DFT results

Formula & Functional & Remark & Distance between the Ru and Cl atoms of the reacting bond in the first reactant [Å] & Mayer bond order (MBO) of the reactive Ru–Cl bond in the first reactant & Ru partial charge in the first reactant (Hirshfeld scheme) [e] \\
\hline
exchange reaction RuCl4(g) + Al(C2H5)3(g) → Ru(C2H5)Cl3(g) + Al(C2H5)2Cl(g) & ωB97X-D3(BJ) & a ground state's spin is unsure & 2.16 & 1.10 & 0.51 \\